Computed values

crystal, space group, system, method, remark, result
outward H migration at ferromagnetic Co(0001), -, "5 H per cell (10.5 nm⁻²), the most weakly bound one diffusing out from its most stable site within 2.15 Å depth to the most stable surface site while the others stay on the surface, no tunneling", rev-vdW-DF2 + harmonic transition-state theory, not checked against measurements, log10 of the rate coefficient in 1/s at 200 °C 10.7; log10 of the rate coefficient in 1/s at 300 °C 11.1; log10 of the rate coefficient in 1/s at 400 °C 11.4
Mo, Im-3m, "cleavage through a sheet of Li on Mo sites in the (100) plane, 2.52 Li per nm² or 1 per 4 primitive cells of the plane, neutral cell, cut between atomic planes 1.58 Å apart", r²SCAN, not checked against measurements; r2SCAN probably overstates the clean faces' magnetism, change in rigid work of separation per Li atom relative to the pure crystal -2.78 eV; peak tensile stress in unrelaxed cleavage 37.8 GPa; relative change in cohesive strength (peak traction) vs. the pure crystal -11.9 %
amorphous oxide with a metal composition of In:Ga:Zn = 3:2:1, -, "In atom (bonded to 6 O; 3.46 Å from the defect) at an O vacancy with two H 2.1 and 4.1 Å away (charge +2; as one H on metal and a hydroxyl; the missing O was bonded to 1 In and 2 Ga; the metals nearest to the vacant site are Ga at 2.4 Å, In at 2.5 Å, Ga at 2.6 Å, In at 3.2 Å and In at 3.3 Å)", r²SCAN, "such values missed their lab check, which had only other elements; a learned potential made the glass", ¹¹⁵In quadrupolar coupling constant C_Q -310 MHz; EFG asymmetry parameter η 0.40
Ga3AlP4, P-43m, "Ba replacing Al, atomically ordered alloy", DD-RSH-CAM, -, "shortest Ba–P bond length, q = +1 2.81 Å; Ba off-site displacement, q = +1 0.91 Å; shortest Ba–P bond length, q = 0 2.83 Å; Ba off-site displacement, q = 0 0.82 Å; shortest Ba–P bond length, q = -1 2.88 Å; Ba off-site displacement, q = -1 0.61 Å"
Sn at the Rh(111)/TaN(0001) coincidence interface with Ta-terminated WC-type TaN, -, "solute on an Rh site, 3.3 Å from the interface, 1.00 nm²/solute, 16:13 matched surface cells, rotated 13.9°, TaN strained by 1.5%/1.5%", r²SCAN, "not checked against measurements; an idealized interface, with no sites tried inside the TaN", segregation energy ΔE_seg from a bulk Rh substitutional site (negative if bound) -0.25 eV
BN, F-43m, "N vacancy next to C replacing N, charge -1, spin 1/2, about Cs symmetry, nucleus: B with 4 N at 1.55 to 1.56 Å, 2.52 Å from the atom with the most spin, mean of 2 alike", r2SCAN on HSE06 geometries, -, nuclear quadrupole coupling constant of ¹¹B -0.11 MHz; ∫(ρ↑ − ρ↓) dV over the atom's Voronoi cell 0.011 electrons
bare amorphous InGaZnO4, -, "recoil ejection of Zn from the surface, kick along the outward normal to the Zn atom, which has 3 Zn-O bonds to the surface and lies 1.55 Å below the highest atom, 1.16 nm² cell at 0 K", r2SCAN+rVV10 on r2SCAN geometries, not checked against measurements; a learned potential made the glass, energy required to fully detach neutral Zn without re-optimisation of any atomic positions 7.17 eV
zinc blende CdTe, F-43m, "Ta replacing Cd, spin magnetic moments of 1 and 2 μB in charge states +2 and +1, respectively", HSE06, -, (+2/+1) defect level above the top of the valence band 0.48 eV; (+2/+1) defect level below the bottom of the conduction band 1.03 eV
Re, P6_3/mmc, substitutional Pt solute on the Re site at the (0001) deformation fault (I2), r²SCAN, this method missed its lab check, Δγ per 1% of sites (dilute random solution estimate) 22.1 mJ/m²
amorphous oxide with a metal composition of In:Ga:Zn = 2:1:1, -, "O atom (neighbours Ga at 1.87 Å (which has 4 O), In at 2.14 Å (6 O), In at 2.24 Å (5 O), In at 2.32 Å (4 O); 2.65 Å from the defect) at an O vacancy with one H 2.9 Å away (charge -1; as H on metal; the missing O was bonded to 2 In, 1 Ga and 1 Zn; the metals nearest to the vacant site are Ga at 1.6 Å, In at 1.9 Å, Zn at 2.3 Å, In at 2.3 Å and Zn at 3.0 Å)", LAK ΔSCF on r2SCAN geometries, "not checked against measurements; a learned potential made the glass; it may ionize in a larger cell; metals trap two of the electrons, and in HSE06 such forms are almost never as stable as charge +1; without the cell's charged background, about 0.2 eV higher per unit of positive charge", O 1s core-level binding energy shift relative to the O average in the defect-free film -0.35 eV
"SiO2 (amorphous, 4.1 surface F per nm²)", -, "C atom (bonded to 2 H and 2 C; C-C 1.52 to 1.53 Å) of intact adsorbed BuPO3H2, surface concentration Γ = 0.69 nm⁻²", HSE06 ΔSCF on r2SCAN+rVV10 geometries, "its lab check passed, but had no case like this; one small patch, and a learned potential made the glass; the surface is metastable, as it has a lower form", "C 1s BE (vs. E_vac of the adsorbate-free surface, one-point calibration to experiment) 291.33 eV"
ZrCl4 on GaN(10-10) with every surface Ga bonded to one F and every surface N bonded to one H, -, "coverage 1.01 per nm², reacted: ZrFCl4 (with F from the surface, on F and Ga)", HSE06-D3//r2SCAN+rVV10, not checked against measurements; other products may be lower, reactive adsorption energy from the gas (negative if exothermic) -1.83 eV
an extra Pd atom in amorphous Cu50Ta50, -, "relaxed from the largest voids, mean over sites", PBEsol on r2SCAN geometries, not checked against measurements; a learned potential made the glass, "solution energy referenced to bulk Pd -0.20 eV; dissolution energy at the saddle point of the lowest-barrier hop, relative to bulk Pd 1.14 eV"
surface reaction CO(ad) → C(ad) + O(ad) on Rh(211) with coadsorbed carbon at 5.6 atoms/nm², -, lateral cell area: 1.07 nm², RPBE//rev-vdW-DF2, the surface itself rearranges; the layer has a lower arrangement that the search missed; the layer rearranges into a lower form than its reference, activation barrier relative to the adsorbed reactant 3.01 eV; reverse activation energy relative to the separately adsorbed products 1.32 eV
F2 adsorbate on bixbyite In2O3(111) bearing 3.4 bridging F per nm² from fluorination, -, 0.56 intact molecules per nm², rev-vdW-DF2//r2SCAN+rVV10, "not checked against measurements; at best metastable, as a reacted form is lower in r2SCAN+rVV10", E_ad (negative values indicate attraction to the surface) -0.48 eV
"2H-WSe2:Te (P63/mmc, 6.25% Se-site substitution, [Te] = 2.0×10²¹ cm⁻³)", -, "neutral dopants periodically arranged in the layered bulk, cell fixed to the undoped r2SCAN+rVV10 one, spin-orbit interaction omitted", HSE06 on r2SCAN+rVV10 geometries, not checked against measurements, "dopant scattering strength for electrons 0.03 eV from the band edge at scattering vector 1.10 Å⁻¹, as rms matrix element times cell volume 13 eV Å³"
Al2O3/Al0.25Ga0.75N(0001) interface, -, N atom (bonded to 3 Al at 1.81 to 1.82 Å; 0.0 Å from the defect's centre; 1.3 Å into the Al0.25Ga0.75N from the interface at the N face (000-1) of Al0.25Ga0.75N) at an N dangling bond (backed by three Al) (charge -1; 1.3 Å into the Al0.25Ga0.75N from the interface at the N face (000-1) of Al0.25Ga0.75N) in a stack, r2SCAN ΔSCF on HSE06 geometries, atoms' shifts narrowly missed their lab check; one small model of the interface; the glass has partly ordered, shift in the nitrogen 1s core-electron binding energy from its mean inside the pristine Al0.25Ga0.75N -2.08 eV
isolated C adatom on Nb(110), -, -, r2SCAN+rVV10, -, "nearest-neighbour distance to Nb at the saddle point for the most facile hop 1.97 Å; perpendicular height at the transition state for the most favourable hop, referenced to the clean surface's highest atom 1.14 Å; Bader charge at the transition state of the lowest-barrier hop -1.36 e; absolute Hirshfeld spin moment of the adatom at the saddle point of the easiest hop 0.00 μB"
Si(100)-(2×1):H with one H per dimer Si atom, -, "one impact of a neutral 25 eV Kr atom, incidence normal to the surface, impact site 0.1 Å from the uppermost Si atom, passing 0.58 Å from H sitting 1.4 Å above the top and 0.10 Å from Si sitting at the top, target at 0 K, depths relative to the host's topmost atom, positive down", r2SCAN molecular dynamics, "one trajectory, not a mean", "E_kin,proj(t = 1.3 fs) 25.00 eV; E_kin,proj(t = 9.8 fs) 24.88 eV; E_kin,proj(t = 18.5 fs) 24.05 eV; E_kin,proj(t = 26.9 fs) 21.96 eV; E_kin,proj(t = 36.6 fs) 19.08 eV; E_kin,proj(t = 46.7 fs) 11.03 eV"
HfZrO4, Pc, "H interstitial next to Y replacing Zr, μ_tot(q = +1) = 1 μB, μ_tot(q = 0) = 0 μB, q = 0 in a metastable atomic configuration", r²SCAN, the same atoms are lower as another defect; one charge would lose its carrier to a band; from an extrapolated curve; such values missed their lab check, "E(q = +1, R_eq of q = 0) − E(q = +1, R_eq of q = +1) 0.79 eV; Huang–Rhys factor in charge state +1, starting from the geometry of charge state 0 26"
[Mn(C3H2O4)2(H2O)2]²⁻(aq), -, "octahedral, sextet, ligand bound by 4 carboxyl O; ligand, in any protonation state: malonate", ωB97M-V/SMD//B3LYP-D4 with no outer waters, -, highest occupied molecular orbital (HOMO) energy -8.311 eV; LUMO energy (may be a diffuse state) 0.724 eV; continuum solvation free energy ΔG_solv -841.6 kJ mol⁻¹; dipole moment about the center of mass 14.30 D
clean m-ZrO2(-111), -, "surface Zr atom (bonded to 6 O, and to C of the adsorbate; 0.8 Å below the adsorbate-free surface's top heavy atom) beside intact adsorbed AlEt3, surface concentration Γ = 0.75 nm⁻²", r2SCAN ΔSCF on r2SCAN+rVV10 geometries, "its lab check passed, but had no case like this; its calibration, in a metal, may not carry over; less sure for a transition metal in a compound", "Zr 3d5/2 BE (vs. E_vac of the adsorbate-free surface, one-point calibration to experiment) 186.73 eV"
wurtzite AlN, P63mc, "Be on Al's site next to Ca on Al's site, in its lowest form at each charge", DD-r2SCAN, the pair may not be bound; not checked against measurements, "lowest principal value of the elastic dipole tensor for q = -2, E_F = E_VBM (positive = expansive) -2.7 eV; P_2 (principal elastic dipole components ordered P_1 ≤ P_2 ≤ P_3, positive = expansive), q = -2, E_F = E_VBM 21.6 eV; maximum eigenvalue of the elastic dipole tensor P_ij for q = -2 and E_F = E_VBM (positive = expansive) 21.6 eV"
amorphous Al2O3 with 7.2 OH per nm², -, "surface O atom (bonded to Al, and to Si of the adsorbate; 0.1 Å below the adsorbate-free surface's top heavy atom) beside the adsorbed product of the step O-H* + SiH3(NiPr2) → O-SiH3* + HNiPr2, coverage 0.90 per nm²", PBEsol ΔSCF on r2SCAN+rVV10 geometries, "its lab check passed, but had no case like this; one small patch, and a learned potential made the glass; the surface is metastable, as it has a lower form; the product may have lower forms", "O 1s BE (vs. E_vac of the adsorbate-free surface, one-point calibration to experiment) 535.98 eV; oxygen 1s core-electron binding energy shift (ΔCEBE) from the same level in the substrate -0.06 eV"
zircon-type ZrSiO4, -, "O vacancy next to La replacing Zr, charge -2, spin 1/2, about Cs symmetry, nucleus: O with 1 Si at 1.61 Å, 1 Zr at 2.08 Å and 1 La at 2.60 Å, 4.67 Å from the atom with the most spin", r2SCAN on HSE06 geometries, -, oxygen-17 quadrupole coupling constant (QCC) -3.21 MHz; ∫(ρ↑ − ρ↓) dV over the atom's Voronoi cell 0.005 electrons
amorphous indium gallium oxide with an atomic In:Ga ratio of 1:2, -, "In atom (bonded to 5 O; 3.93 Å from the defect) at an O vacancy (charge +2; the missing O was bonded to 1 In and 2 Ga; nearest metals Ga at 2.1 Å, In at 2.1 Å, Ga at 2.2 Å, Ga at 2.6 Å and Ga at 3.4 Å)", r²SCAN, "such values missed their lab check, which had only other elements; a learned potential made the glass", ¹¹⁵In quadrupolar coupling constant C_Q -232 MHz; EFG asymmetry parameter η 0.62
H in-diffusion at Al/Ru-terminated RuAl(110), -, "1.3 hydrogen atoms nm⁻², surface to subsurface (depth ≤ 2.15 Å), most stable site in each region", RPBE on rescaled rev-vdW-DF2 geometries, not checked against measurements, overall classical barrier height (ZPE excluded) 1.02 eV
Cu, Fm-3m, "Rh migration by the vacancy mechanism, on Cu's site, paired with a vacancy of Cu", PBEsol on r2SCAN geometries, the same calculation in r2SCAN missed its lab check on differences between solutes, Q with thermal equilibrium vacancies 2.55 eV; extrinsic diffusion activation energy (fixed vacancy concentration) 1.30 eV
baddeleyite-type HfO2, -, "F interstitial next to Nb replacing Hf, charge +1, spin 1/2, about C1 symmetry, nucleus: Hf with 7 O at 2.05 to 2.26 Å, 3.01 Å from the atom with the most spin", r2SCAN on HSE06 geometries, the isotropic part lacks core polarization, A_iso(¹⁷⁷Hf) -5.89 MHz; ¹⁷⁷Hf anisotropic hyperfine parameter b (A∥ = a + 2b) -0.26 MHz
second transition state in the aqueous cleavage of the B-O bond of B(OH)2-OSi(OH)3 (a cluster model of borosilicate glass) by HF, -, "6 further explicit waters, etchant at 1 mol/L, associative path; at this point: H transfer", ωB97M-V/SMD//B3LYP-D4, -, B–O(leaving group) Wiberg bond index 0.61; IAO partial charge of the central B 0.95 e; IAO charge on the leaving O -0.84 e
amorphous oxide with a metal composition of In:Ga:Zn = 1:1:4, -, "In atom (neighbours O at 2.06, 2.15, 2.23, 2.23 and 2.39 Å; H at 1.83 Å; nearest metal Zn at 3.03 Å; 1.83 Å from the defect) at interstitial H (charge -1; as H on metal; nearest metals In at 1.8 Å, In at 2.1 Å, Zn at 2.2 Å, Zn at 2.4 Å and Zn at 3.2 Å)", r²SCAN, "not checked against measurements; a learned potential made the glass; usually not the lowest form at this charge; without the cell's charged background, about 0.2 eV higher per unit of positive charge; with the core hole its sign may differ", "In 1s binding energy shift without final-state effects, relative to the In average in the defect-free film -0.11 eV; initial-state indium 1s core-electron binding energy minus that of the same atom without the defect -0.40 eV"
an O vacancy near the interface of orthorhombic HfO2(100) on amorphous SiO2, -, "5.8 Å into the orthorhombic HfO2 from interface 1, total charge 0, reaction: among the atoms of the O vacancy + H2, a step that breaks Hf-H and forms Hf-H and Hf-H", HISS, "one path at one site in one model; a more direct path may be much lower; the start was held apart, and is no minimum; a doubtful saddle; no saddle lies above both ends; not checked against measurements", activation barrier in the forward direction 0.00 eV